Within r²SCAN, RhGaAl2 (Cmcm) is found to have an unscreened plasma frequency of 4.67 eV, an rms electron group velocity at EF of 6.79 ×10⁵ m/s, a product of resistivity and mean free path of 16.3 ×10⁻¹⁶ Ω m², an ωp,min of 3.86 eV, an ωp,max of 5.34 eV and a ρ × λ (best axis) of 13.5 ×10⁻¹⁶ Ω m².

Within r²SCAN, Sr3Au2Zn (Pnma) is found to have an unscreened plasma frequency of 2.23 eV, an rms electron group velocity at EF of 3.17 ×10⁵ m/s, a product of resistivity and mean free path of 35.1 ×10⁻¹⁶ Ω m², an ωp,min of 1.66 eV, an ωp,max of 3.01 eV and a ρ × λ (best axis) of 23.1 ×10⁻¹⁶ Ω m².

NiRhO4 (I4_1md) was studied in r2SCAN+U, where its unscreened plasma frequency equals 1.75 eV, its rms electron group velocity at EF equals 1.55 ×10⁵ m/s, its product of resistivity and mean free path equals 26.7 ×10⁻¹⁶ Ω m², its ωp,min equals 1.49 eV, its ωp,max equals 1.87 eV and its ρ × λ (best axis) equals 23.8 ×10⁻¹⁶ Ω m².

BaSrIn (Pnma) was studied in r²SCAN, where its unscreened plasma frequency equals 1.61 eV, its rms electron group velocity at EF equals 1.78 ×10⁵ m/s, its product of resistivity and mean free path equals 38.3 ×10⁻¹⁶ Ω m², its ωp,min equals 1.31 eV, its ωp,max equals 1.87 eV and its ρ × λ (best axis) equals 27.5 ×10⁻¹⁶ Ω m².

La8Mg2Ag (C2/m) was studied in r²SCAN, where its unscreened plasma frequency equals 2.43 eV, its rms electron group velocity at EF equals 2.60 ×10⁵ m/s, its product of resistivity and mean free path equals 23.3 ×10⁻¹⁶ Ω m², its ωp,min equals 2.21 eV, its ωp,max equals 2.65 eV and its ρ × λ (best axis) equals 19.3 ×10⁻¹⁶ Ω m².

Within r²SCAN, Au3Ga2Al (Pmmn) is found to have an unscreened plasma frequency of 6.10 eV, an rms electron group velocity at EF of 9.47 ×10⁵ m/s, a product of resistivity and mean free path of 13.4 ×10⁻¹⁶ Ω m², an ωp,min of 5.65 eV, an ωp,max of 6.55 eV and a ρ × λ (best axis) of 12.1 ×10⁻¹⁶ Ω m².

Within r²SCAN, MgRh2Ga (P4/mmm) is found to have an unscreened plasma frequency of 5.95 eV, an rms electron group velocity at EF of 7.97 ×10⁵ m/s, a product of resistivity and mean free path of 11.5 ×10⁻¹⁶ Ω m², an ωp,min of 5.92 eV, an ωp,max of 6.01 eV and a ρ × λ (best axis) of 11.4 ×10⁻¹⁶ Ω m².

La2RhPt3Sb4 (P-4m2) was studied in r²SCAN, where its unscreened plasma frequency equals 3.50 eV, its rms electron group velocity at EF equals 5.30 ×10⁵ m/s, its product of resistivity and mean free path equals 22.8 ×10⁻¹⁶ Ω m², its ωp,min equals 2.67 eV, its ωp,max equals 3.85 eV and its ρ × λ (best axis) equals 18.6 ×10⁻¹⁶ Ω m².